Calculations on the etch step (*Ge)2(*GeCl)GeCl → the surface without it + GeCl2(g) (GeCl2 leaving, with its neighbour's Cl) on dimer-reconstructed Ge(100)-(2×1) surface with each dimer atom capped by one Cl (A = 1.28 nm² per surface cell) with r2SCAN+rVV10 (remark: this method missed its lab check on barriers; a lower path may exist; for the first to leave a perfect terrace; the products lie above the transition state; the saddle covers only part of the step) yield an activation barrier of 2.67 eV and an overall energy barrier, desorption included (largest energy rise from any state to any later state) of 3.69 eV.
Calculations on SiH2Br(ads) → SiH2(ads) + Br(ads) on Si-terminated TaSi2(10-12) with rev-vdW-DF2 (remark: this method missed its lab check) yield an intrinsic activation energy of the surface step, from the adsorbed reactant of 0.16 eV.
Calculations on the N-C pair (NSi–CSi) in c-silicon (0 charge state, C_3v configuration) with PBEsol at r2SCAN's lattice yield an average N–Si bond length (3 bonds of the defect N, 64-site supercell, single k-point) of 1.840 Å and an average C–Si bond length (3 bonds of the defect C, 64-site supercell, single k-point) of 1.885 Å.
Calculations on the product complex of the gas-phase silylation Co(tmeda)Cl2 + SiH4 → Co(tmeda)(SiH3)Cl + HCl (quartet; tmeda: tetramethylethylenediamine) with ωB97M-V//ωB97X-D3(BJ) (remark: not checked against measurements) yield an enthalpy at 298 K with respect to the infinitely separated reactants of 118.4 kJ mol⁻¹.